| Formula | Symmetry | Case | Theory | Remark | Result |
|---|---|---|---|---|---|
| ordered inverse spinel zinc orthostannate | P4122 | Sc(Sn) | r2SCAN | - | QTAIM charge of the Sc atom with the defect in the +1 charge state 2.07 e; QTAIM charge of the Sc atom with the defect in the -1 charge state 2.10 e |
| ordered Hf0.5Zr0.5O2 | Pc | C(O)-La(Zr) pair, C1-symmetry defect of charge -1 at a 4-fold coordinated oxygen site, polar orthorhombic structure with alternating (001) layers of hafnium and zirconium | PBEsol at r2SCAN's lattice | - | C-O bond distance at the defect site 1.536 Å |
| Ir interstitial in a-AlN | - | charge state q = +2, electron chemical potential at midgap, average over the cells' most stable sites | r2SCAN | not checked against measurements; a learned potential made the glass; charge or spin leaves the guest in some cells | solution energy with respect to elemental bulk Ir 4.10 eV; incorporation energy relative to an isolated Ir atom -3.00 eV |
| nitrogen substituting for oxygen near the interface of amorphous Al2O3 on amorphous InGa3Zn2O8 | - | site with 1 Ga, 2 In and 1 Zn neighbors in amorphous InGa3Zn2O8, 6.3 Å away from interface 1 | HSE06 | one site in one model; the glass itself may hold the carrier; includes a wider rearrangement of the stack; not converged with the cell's size; an unsure charge correction; this method missed its lab check; includes rebonding | configuration coordinate displacement ΔQ for the +3/-1 transition 50.2 amu^½ Å |
| aqueous species Ru(C6H18N4)(H2O)2³⁺ | - | octahedral, doublet, ligand bound by 4 amine N; ligand, in any protonation state: triethylenetetramine | ωB97M-V/SMD//B3LYP-D4 with no outer waters | - | lowest Wiberg bond order from ruthenium to the ligand's amine N 0.41; max Ru–N(amine, ligand) WBI 0.50; Ru–OH2 Wiberg bond index 0.30 |
| elementary step cyclo[CCHCHCHCHCH]* → cyclo[CCCHCHCHCH]* + H* on the Si/Ti-terminated Ti5Si3(0001) surface | - | - | r2SCAN+rVV10//rev-vdW-DF2 | not checked against measurements; run without spin, with rev-vdW-DF2's change with spin added; the program warned about an electronic state | reaction energy relative to isolated adsorbed species, without coadsorbate interactions -1.60 eV |
| hexagonal gallium nitride | - | Ge(Ga)-Sc(Ga) pair, defect charge of +1 | r2SCAN | - | q_Bader(N) for one atom 1.1 Å from the defect center -1.67 e; N Bader charge averaged over 2 atoms located 2.5 Å from the center of the defect -1.61 e; N Bader charge averaged over 2 atoms located 2.6 Å from the center of the defect -1.66 e; Ga Bader charge averaged over 4 atoms located 2.8 Å from the center of the defect 1.61 e; q_Bader(N) for one atom 3.3 Å from the defect center -1.61 e; N Bader charge averaged over 2 atoms located 3.5 Å from the center of the defect -1.64 e |
| o-hafnium oxide | Pca21 | Zr(Hf)-H(i) pair, charge -1, C1 symmetry, local vibrational mode: the 3rd highest of 3 | r2SCAN | - | kinetic energy distribution (KED) fraction for the H atom in the defect 0.89; fractional contribution to the kinetic energy of the mode from one oxygen atom located 2.13 Å from the defect hydrogen 0.04; fractional contribution to the kinetic energy of the mode from one oxygen atom located 2.29 Å from the defect hydrogen 0.03 |
| α-Al2O3 | R-3c | C on Al's site next to Cl on O's site, charge 0, C1 symmetry | r2SCAN | - | average distance between the defect C atom and 2 neighboring O atoms 1.396 Å; total spin magnetic moment 0 μB |
| clean Mo(110) surface | - | band of the C-H stretch of CH2 bonded to two Mo and O (the higher in wavenumber of 2 such; one mode per cell) at the reacting site after the step OMe* → H2C=O* + H* (earlier: OMe is adsorbed alone), in-plane cell area of 1.1 nm² | PBEsol | not checked against measurements; the product may have lower forms | IIR per cell (E ⊥ surface) 0.0 km/mol |
| clean Al(100) surface after uptake of 9.4 Br atoms/nm² | - | surface area of 1.27 nm² per cell | r2SCAN+rVV10 | a rebuilt layer, which a real surface needn't reach; from a provisional projection | ⟨ICOHP⟩ of intact Al–Al back bonds, before modification, surface Al sites taking up 1 added Br -1.96 eV; final-state average ICOHP of the unbroken back bonds to Al of surface Al atoms having 1 added Br neighbours -2.17 eV |
| amorphous 3:2:1 indium-gallium-zinc oxide | - | O atom (bonded to 2 Ga and 2 Zn; 2.31 Å from the defect) at an O vacancy (charge +2; the missing O was bonded to 2 In, 1 Ga and 1 Zn; nearest metals In at 2.3 Å, In at 2.3 Å, Ga at 2.3 Å, Zn at 2.4 Å and Ga at 3.6 Å) | r2SCAN | such values missed their lab check; a learned potential made the glass; includes a lasting rearrangement of the glass | nuclear quadrupole coupling constant C_Q of ¹⁷O -1.93 MHz; η (EFG) 0.83 |
| (10-10) LaCl3 | - | reaction La* + 3 Cl* + 2 H2(g) → La vacancy + LaH2Cl(g) + 2 HCl(g) at a top La atom (originally bonded to 8 Cl), surface area of 1.96 nm² per cell | HSE06-D3(BJ)//r2SCAN+rVV10 | r2SCAN+rVV10 missed its lab check on which materials etch | overall reaction energy per atom removed 9.87 eV |
| In-Zn-O in the amorphous phase (In:Zn at. ratio 5:1) | - | O atom (bonded to 2 In and 2 Zn; 3.35 Å from the defect) at an O vacancy (charge +2; the missing O was bonded to 2 In and 2 Zn; nearest metals Zn at 2.3 Å, In at 2.4 Å, In at 2.4 Å, Zn at 2.7 Å and In at 3.8 Å) | LAK on r2SCAN geometries | such values missed their lab check; a learned potential made the glass | nuclear quadrupole coupling constant C_Q of ¹⁷O -2.05 MHz |
| oxygen-deficient Ga-doped rutile TiO2 (2 Ti-site Ga and 1 O vacancy in 8 f.u.) | - | film orientation: (110), in-plane lattice: clamped to SnO2, space group: P1, configuration: lowest in energy found | r2SCAN+rVV10 | not checked against measurements; for one orientation of the dopants; the film keeps a shear from its dopants' order | in-plane film strain due to the basal lattice mismatch (positive if tensile) 3.64 %; in-plane film strain due to the mismatch in c (positive if tensile) 7.64 % |
| rearranged amorphous Si3N4 with F and NH | - | one impact of a neutral 5 eV O atom, perpendicular incidence, target point 0.1 Å from the highest Si, line 0.69 Å from F lying 0.6 Å above the top and 0.10 Å from Si lying 0.8 Å below the top, substrate at 0 K | r2SCAN+rVV10 on r2SCAN geometries | not checked against measurements; one trajectory, not a mean; a learned potential made the glass | residual energy change of the relaxed slab with the O and everything it emitted, at rest, versus the pristine slab and the isolated projectile -2.87 eV |
| 4H-silicon carbide | P63mc | Ga(Si)-F(i) pair, 4H polytype, charge -1, spin 1/2, on the hexagonal site of Si, about C1 symmetry, nucleus: Ga with 3 C at 1.93 to 2.00 Å and 1 F at 1.95 Å, part of the defect, 2.51 Å from the atom with the most spin | HSE06 | this charge is never the stable one | nuclear quadrupole coupling constant (NQCC) of gallium-69 87.2 MHz; quadrupole asymmetry parameter 0.06; net unpaired spin inside the atomic Voronoi polyhedron 0.045 electrons; atomic s spin population ρs (PAW sphere) -0.003 electrons; p-orbital spin population in the atom's PAW sphere 0.021 electrons; d-projected spin magnetization within the atom's PAW sphere 0.011 electrons |
| zinc oxide (ZnO) | P63mc | Al substituting for Zn at a c-type threading screw dislocation (TSD), b = [0001], line direction [0001], lowest-energy core found, one defect every 10.4 Å along the line | dielectric-dependent r2SCAN hybrid on r2SCAN geometries | the same calculation in r2SCAN missed its lab check in Si | segregation energy to the dislocation for charge state +1, sign chosen so that positive means attraction 0.30 eV |
| inward H diffusion step at the TiSi(210) surface terminated by Si and Ti | - | axes b < c < a, 1.0 H atoms/nm², from its most stable site on the surface to that up to 2.15 Å deep | r2SCAN+rVV10 on rescaled rev-vdW-DF2 geometries | not checked against measurements | overall activation barrier Ea (not ZPE-corrected) 0.54 eV |
| the transition state for diffusion of N into the Si-terminated hexagonal MoSi2(10-11) surface | - | the most weakly bound atom of an adsorbed layer of 9.8 N atoms/nm² (7 per cell), with the others left on the surface, between its most stable site up to 2.15 Å deep and that 2.15 to 4.3 Å deep | rev-vdW-DF2 | the layer reconstructs the surface, and other reconstructions may be lower | h_N above the clean-surface top atomic plane -2.00 Å; d_min(N–Si) 1.71 Å; d_min(N–Mo) 1.94 Å; distance from N to its nearest N neighbor in the adlayer 3.03 Å; AIM atomic charge q_N -1.63 e |
| W(110) bearing 0.9 terrace Cl per nm² | - | etch step *WCl2 + *Cl → WCl3(g) (the W is an adatom, and takes Cl from the terrace), surface area of 1.13 nm² per cell | RPBE//r2SCAN+rVV10 | not checked against measurements; a higher saddle may lie on the way; the open-shell product is less sure | max_(i<j) (Ej − Ei) along the reaction path, including desorption 4.82 eV |
| amorphous 3:1:1 indium-gallium-zinc oxide | - | Ga atom (neighbours O at 1.88, 1.99, 2.03 and 2.06 Å; H at 1.58 Å; nearest metal Zn at 2.92 Å; 1.58 Å from the defect) at an O vacancy holding one H (charge +1; as H on metal; the missing O was bonded to 1 In and 2 Ga; nearest metals Ga at 1.9 Å, Ga at 2.2 Å, In at 2.8 Å, In at 3.4 Å and In at 3.5 Å) | r2SCAN | such values missed their lab check; a learned potential made the glass | ⁷¹Ga quadrupolar coupling constant C_Q -32.1 MHz; η (EFG) 0.43 |
| second intermediate species in hydrolytic Si–N bond scission aided by H3PO4 in SiF3-NHSiF3 (a molecular model of silicon nitride) in aqueous medium | - | 3 further explicit waters, etchant at 1 mol/L, associative path; at this point: adduct | B3LYP-D4/C-PCM | - | Si–N(leaving group) distance 1.834 Å |
| α-cristobalite SiO2(101) surface with 4.9 single silanol groups per nm² | - | band of the antisymmetric Si-O stretch of O bonded to C and Si (mixed with the O-C stretch of CH3 bonded to O; one mode per cell) at the reacting site after the step O-H* + SiPh(OMe)3 → O-SiPh(OMe)2* + MeOH, in-plane cell area of 1.6 nm² | PBEsol | such values missed their lab check in r2SCAN+rVV10; another conformer than in r2SCAN+rVV10; the product may have lower forms | harmonic vibrational wavenumber ν̃ 782 cm^-1 |